Calculated properties

| crystal | space group | system | functional | result | experiment |
|---|---|---|---|---|---|
| SnSi<sub>3</sub>CGe<sub>3</sub> | Pm, #6 | - | r2SCAN | cell length a 6.625 angstrom; lattice parameter b 3.780 angstrom; unit cell dimension c 6.717 angstrom; density ρ 4.527 g cm⁻³; mean NN distance 2.207 angstrom; β (conventional cell) 109.3 deg | - |
| ordered Sn<sub>1.5</sub>Ge<sub>1.5</sub>N<sub>4</sub> | C2, #5 | under uniaxial strain of +0.5% in the [100] direction | r2SCAN | cell length a 10.07 angstrom; lattice parameter b 7.169 angstrom; unit cell dimension c 7.025 angstrom; density ρ 6.225 g cm⁻³; mean NN distance 1.888 angstrom; smallest first-neighbour distance of tin 2.016 angstrom | - |
| Mo<sub>3</sub>Se<sub>4</sub> | - | 2D sheet | PBEsol | cell length a 3.113 angstrom; mean NN distance 2.524 angstrom; vertical distance between the top and bottom atoms 11.32 angstrom | - |
| LuGaO<sub>3</sub> | C2/m, #12 | - | PBEsol | cell length a 13.12 angstrom; lattice parameter b 3.288 angstrom; unit cell dimension c 6.082 angstrom; density ρ 7.549 g cm⁻³; mean NN distance 1.909 angstrom; β (conventional cell) 101.1 deg | LuGaO3 (phase not stated): density 8.8 g/cm³ |